1. monoclinic hafnia, La_Hf-Cu_i associate, charge -1, spin 1/2, about C1 symmetry, nucleus: O with 4 Hf at 2.10 to 2.26 Å, 2.88 Å from the atom with the most spin: r2SCAN on HSE06 geometries (remark: this charge is never the stable one; in a test radical the isotropic part was over 25% off the all-electron value) isotropic part of the ¹⁷O hyperfine tensor -19.6 MHz, ¹⁷O anisotropic hfi parameter (A∥ − a)/2 -7.57 MHz
2. a free-standing (101) film of 6 cation layers cut from tetragonal (P42/nmc) ZrO2, indexed on a 3.6 × 3.6 × 5.2 Å cell, with 2 H2O taken up on each face, doped with 1 Ti for Zr per 45 Å² cell, dopants in the outermost cation layer: PBEsol on r2SCAN+rVV10 geometries (remark: the same calculation in r2SCAN+rVV10 missed its lab check) ΔE_seg(Ti) referenced to the slab centre (favourable if < 0) -0.500 eV per Ti
3. bare β-Si3N4(10-10), C atom (bonded to 2 O and C, and to Si of the surface) of intact adsorbed acetic acid, coverage 0.76 per nm²: PBEsol ΔSCF on r2SCAN+rVV10 geometries (remark: its lab check passed, but had no case like this; at best metastable, as a reacted form is lower; a bond of the surface opens) C 1s binding energy (referenced to the vacuum level of the adsorbate-free surface, calibrated to one measured line) 292.58 eV
4. bare W(110) surface, ordered monolayer of the thiol C6H6S (R-SH → RS* + ½ H2, R = phenyl), packing density 4.04 molecules/nm², 2 per supercell: rev-vdW-DF2 (remark: not checked against measurements; a ring has leant over, and binds through its carbons) ΔE_rxn per molecule (vs uncoated surface + gas, negative if favourable) -2.78 eV, area-normalized reaction energy with respect to the uncoated substrate and the vapor (negative values favorable) -11.2 eV/nm²
5. the gas-phase reaction RhCl(PF3)2 → RhCl(PF3) + PF3: a collision-limit estimate on ωB97M(2)//PBE0-D3(BJ) (remark: not checked against measurements; spin-orbit coupling is treated only roughly; a ground state's spin is unsure) upper bound on log10(k∞/s⁻¹) at 300 °C -0.8, upper bound on log10(k∞/s⁻¹) at 400 °C 2.2
6. tetragonal rutile tin dioxide, Ga_Sn-Ga_Sn associate, charge -1, spin 1/2, about Cs symmetry, nucleus: Sn with 6 O at 2.06 to 2.08 Å, 4.68 Å from the atom with the most spin: r2SCAN on HSE06 geometries (remark: the isotropic part lacks core polarization) a_iso(¹¹⁹Sn) 26.2 MHz, A_dip(¹¹⁹Sn) (A∥ = A_iso + 2A_dip) 0.59 MHz
7. CH2NH2(ads) → CH2(ads) + NH2(ads) on NiAl(100) with Al termination: rev-vdW-DF2 (remark: not checked against measurements) surface reaction energy ΔE, each adsorbate in its own cell -1.21 eV
8. F at the Σ13 (431)[-111] symmetric tilt grain boundary in fcc Cu, one solute atom per 0.98 nm²: r²SCAN (remark: only its sign was checked against measurements) change in Griffith work of interfacial separation per solute atom (Rice-Wang, negative if embrittling), solute at the energetically preferred site on either fracture surface -1.41 eV, change in work of separation per unit area (solute at its most stable site on either fracture surface) -0.23 J/m^2
9. Si_Al at the coincidence-site-lattice interface between Al-terminated θ-CuAl2(001) and N-terminated WC-type TaN(0001), area per solute 1.08 nm², supercell with 3:15 surface cells, rotation angle 15°, in-plane strains in TaN of 0.1% and -3.7%: RPBE (remark: not checked against measurements; an idealized interface, with no sites tried inside the TaN) lowest segregation energy, referenced to a substitutional site in bulk CuAl2 (negative values favour segregation) -0.32 eV
10. titanium (P63/mmc), interstitial Ar (Ar_i) diffusion: r2SCAN+rVV10 on rescaled r2SCAN geometries (remark: not checked against measurements) E_m (3D diffusion, without ZPE) 1.08 eV, ZPE-corrected 3D migration barrier (ZPE from r2SCAN) 1.06 eV
11. bare α-quartz SiO2(0001), closed by siloxane bridges, etch step (*O)2SiF2 + H2O(g) → (*O)SiF2(OH) + *OH (H2O breaking the Si-O back bond; once the site has reacted with 2 HF), 1.44 nm² slab cell: r2SCAN+rVV10 Bader charge of the reacting Si atom in the activated complex 3.38 e, Bader charge of the reacting H atom in the activated complex 0.66 e
12. a-InGaZnO4 (6.9 OH/nm²), surface Ga atom (bonded to 4 O, and to N of the adsorbate; 0.9 Å below the adsorbate-free surface's top heavy atom) beside the adsorbed product of the step O-W(NtBu)2(NMe2)* + H2O → O-W(NtBu)2(OH)* + HNMe2 (earlier: W(NtBu)2(NMe2)2 binds at O-H and loses NMe2 as HNMe2), surface coverage 0.86 nm⁻²: r2SCAN ΔSCF on r2SCAN+rVV10 geometries (remark: its lab check passed, but had no case like this; one small patch, and a learned potential made the glass; the surface is metastable, as it has a lower form; the product may have lower forms) Ga 2p3/2 CLS relative to the substrate component 0.06 eV, initial-state part of BE(Ga 2p3/2) − BE(substrate Ga 2p3/2) -0.08 eV, final-state (screening) contribution to the Ga 2p3/2 binding energy shift from the substrate line 0.14 eV
13. wurtzite gallium nitride (P63mc), Fe_Ga-Sn_Ga associate, charge +1, spin 5/2, about Cs symmetry, nucleus: Sn with 4 N at 2.03 to 2.04 Å, part of the defect, 3.24 Å from the atom with the most spin: HSE06 (remark: the isotropic part lacks core polarization) principal ¹¹⁹Sn hyperfine coupling constant of smallest magnitude -16.5 MHz, A(¹¹⁹Sn) principal value (middle in magnitude) -18.3 MHz, largest-magnitude principal value of the ¹¹⁹Sn hyperfine tensor -23.9 MHz
14. amorphous In-Ga-Zn oxide (In:Ga:Zn = 4:1:1), Zn atom (neighbours O at 1.88, 2.00 and 2.06 Å; H at 1.62 Å; nearest metal In at 3.02 Å; 1.62 Å from the defect) at an O vacancy holding one H (charge -1; as H on metal; the missing O was bonded to 3 In and 1 Zn; nearest metals In at 1.9 Å, Zn at 2.2 Å, In at 2.3 Å, In at 2.5 Å and Ga at 3.2 Å): HSE06 ΔSCF on r2SCAN geometries (remark: not checked against measurements; a learned potential made the glass; it may ionize in a larger cell; metals trap two of the electrons, and in HSE06 such forms are almost never as stable as charge +1; without the cell's charged background, about 0.2 eV higher per unit of positive charge) core-electron binding energy shift ΔCEBE of Zn 2p from the Zn mean in the defect-free film -0.40 eV
15. HfO2/SiO2 gate stack on Si0.5Ge0.5(001) biaxially strained to Si, O atom (bonded to 2 Si at 1.60 Å with an angle of 158°; 4.2 Å from the defect's centre; 3.0 Å into the amorphous SiO2 from the SiO2/HfO2 interface nearest the channel's upper face) at a Si dangling bond (backed by two Si and one Ge) with added F (charge 0; 0.2 Å into the amorphous SiO2 from the Si0.5Ge0.5/SiO2 interface at the channel's upper face) in a stack: HSE06 ΔSCF (remark: atoms' shifts narrowly missed their lab check; one small model of the interface; the alloy is an ordered stand-in) O 1s core-level shift relative to the mean binding energy inside the defect-free amorphous SiO2 on the channel's upper face -0.12 eV
16. HCO* → CH* + O* on Ir(100): RPBE//rev-vdW-DF2 transition-state energy relative to the adsorbed reactant 0.65 eV
17. H/Si(110) (H-capped everywhere but the reacting site), gain peak (mostly the Si-H stretch of SiH bonded to three Si) in the infrared difference spectrum (after less before, reacting groups only, field normal to the surface, 20 cm-1 line width) of the step SnH4(g) → SnH3* + H* (at two bonded surface atoms (bare Si and bare Si)), 1.3 nm² per periodic cell: r2SCAN+rVV10 (remark: the product may have lower forms) harmonic frequency 2162 1/cm
18. a-In–Ga–Zn–O with cation ratio In:Ga:Zn = 10:1:1, O atom (bonded to 4 In at 2.15 to 2.56 Å), melt-quench model no. 7, without defects: r²SCAN (remark: such values missed their lab check; a learned potential made the glass) ¹⁷O quadrupole coupling constant (C_Q) 4.98 MHz, EFG asymmetry parameter η 0.17
19. a single F adatom on bare wurtzite ZnO(10-10): transition-state theory on rev-vdW-DF2 with r2SCAN+rVV10's prefactor (remark: the same calculation in r2SCAN+rVV10 missed its lab check on barriers) jump rate per path along the easiest diffusion direction at 25 °C 1.5e+07 s⁻¹, jump rate per path along the easiest diffusion direction at 100 °C 2.1e+08 s⁻¹, jump rate per path along the easiest diffusion direction at 250 °C 4.4e+09 s⁻¹, jump rate per path along the easiest diffusion direction at 400 °C 2.4e+10 s⁻¹
20. first transition state in the aqueous cleavage of the Si-N bond of Si(NH2)F2-NHSiH3 (a cluster model of silicon nitride) by two HF, 3 further explicit waters, etchant at 1 mol/L, its parts already together, associative path; at this point: Si-F forms: B3LYP-D4/C-PCM Si(central)–N(leaving) bond length 1.661 Å, magnitude of the imaginary vibrational frequency 50 1/cm, bond-forming Si–F distance 3.135 Å, angle of the bond being formed to the leaving-group bond 63 °
21. diamond-cubic germanium, Ta_Ge center, relaxed off-site Ta, interstitial–vacancy-like configuration, defect charge +1, excluding scattering by free electrons and holes: r2SCAN + T-matrix and Boltzmann transport (remark: this method missed its lab check on dopants that give free carriers; rough, as it's largely extrapolated to long waves) κ_L at room temperature with 1 × 10²¹ defects/cm³ 10.2 W/(m K)
22. ordered Mg0.25Zn0.75Se (P-43m), Pt_Zn center, ordered phase of the alloy: HSE06 E_ZPL (hole capture, initial charge -1) 1.62 eV, lattice reorganization energy λ (h⁺ capture, initial q = -1) 0.77 eV, mean phonon energy E_ph for capture of a hole by the -1 charge state 16 meV, lower bound on the HR factor for hole capture at charge -1 48.1, classical activation barrier to radiationless hole capture at a centre of charge -1 0.23 eV, peak emission energy E_em for hole capture at charge -1 (if radiative) 0.85 eV
23. a-In–Ga–Zn–O with cation ratio In:Ga:Zn = 3:2:1, In atom (bonded to 6 O; 3.95 Å from the defect) at an O vacancy holding two H (charge 0; as two H on metals; the missing O was bonded to 1 In and 2 Ga; nearest metals Ga at 2.1 Å, In at 2.1 Å, Ga at 2.4 Å, Ga at 3.2 Å and In at 3.7 Å): r²SCAN (remark: not checked against measurements; a learned potential made the glass; with the core hole its sign may differ) initial-state contribution to the In 1s binding energy shift from the average over In atoms in the defect-free film -0.34 eV, change in the atom's initial-state In 1s binding energy on introducing the defect -0.04 eV
24. boron arsenide (F-43m), (001)[110] shear loading, all other σ_ij = 0: r²SCAN length of the most stretched B–As bond at 0% shear strain 2.072 Å, length of the most stretched B–As bond at 1.4% shear strain 2.082 Å, length of the most stretched B–As bond at 3.5% shear strain 2.097 Å, length of the most stretched B–As bond at 7% shear strain 2.123 Å, length of the most stretched B–As bond at 10.5% shear strain 2.153 Å, length of the most stretched B–As bond at 14% shear strain 2.188 Å
25. the gas-phase protolysis Ta(CH3)3Cl2 + CH3SH → Ta(CH3S)(CH3)2Cl2 + CH4: transition-state theory with Eckart tunneling on r2SCAN-D4//ωB97X-D3(BJ) (remark: the same calculation in ωB97M-V missed its lab check on rates) log10(k_∞/cm³ molecule⁻¹ s⁻¹) at 100 °C -22.3, log10(k_∞/cm³ molecule⁻¹ s⁻¹) at 200 °C -20.9, log10(k_∞/cm³ molecule⁻¹ s⁻¹) at 300 °C -19.8, log10(k_∞/cm³ molecule⁻¹ s⁻¹) at 400 °C -19.1
26. F/graphene (single atom, free-standing sheet, C₆-ring vacancy with its 6 edge atoms replaced by O), TS geometry for crossing the membrane: rev-vdW-DF2 on r2SCAN+rVV10 geometries (remark: an electronic state is unsure; the spin state depends on the k-mesh) total m_spin 0.57 Bohr magnetons
27. DMAS on bare Au(111), molecular adsorption, coverage 0.86 nm⁻²: rev-vdW-DF2 (remark: the same calculation in r2SCAN+rVV10 missed its lab check; the real surface's reconstruction is left out) adsorption energy, negative when adsorption is favourable -0.76 eV
28. TaN (P-62m), Pt migration by the vacancy mechanism, on Ta's site, paired with a vacancy of Ta: optB86b-vdW on r2SCAN geometries (remark: the same calculation in r2SCAN missed its lab check; may not be converged with the cell's size) activation energy of diffusion at a fixed vacancy concentration 3.54 eV
29. clean Mo(110) surface, surface Mo atom (bonded to 10 Mo, and to N, C and Co of the adsorbate; 0.2 Å above the adsorbate-free surface's top heavy atom; one of 2 alike) beside intact adsorbed Co(CO)3(NO), surface coverage 0.89 nm⁻²: PBEsol ΔSCF on r2SCAN+rVV10 geometries (remark: its lab check passed, but had no case like this) Mo 3d5/2 core-level binding energy (CLBE, Fermi-level reference, aligned to one measured peak) 227.97 eV, Mo 3d5/2 CLS relative to the substrate component 0.07 eV
30. O vacancy near the amorphous La2O3/amorphous HfO2 interface, 1.2 Å into the amorphous La2O3 from interface 1, total charge +1, reaction: H in the O vacancy → the vacancy + H on a nearby anion: HISS (remark: one path at one site in one model; an end point may not be fully relaxed; may include a change elsewhere in the stack; not checked against measurements) reverse barrier 0.47 eV
31. clean Co(0001) surface, surface Co atom (bonded to 2 H and 9 Co; 0.1 Å above the adsorbate-free surface's top heavy atom) beside the adsorbed product of the step H2 → H* + H* (H2 dissociates at a bond to H), surface coverage 1.19 nm⁻²: r2SCAN on r2SCAN+rVV10 geometries (remark: the product may have lower forms) Bader atomic charge q(Co) in the electronic ground state 0.15 e, net Bader charge of the core-ionized cobalt atom, core-hole charge included 0.02 e, local spin magnetic moment on Co in the ground state 1.77 Bohr magnetons, spin moment on the cobalt atom in the core-hole final state 0.37 Bohr magnetons
32. V_C near the SiO2/4H-SiC(11-20) interface, 4-fold Si-coordinated site in 4H-SiC, 2.3 Å away from interface 1: HSE06 (remark: one site in one model; involves a charge that breaks a bond of the interface's own; this method missed its lab check) A_iso(29Si) of the atom with the highest spin population, q = -1 -443.1 MHz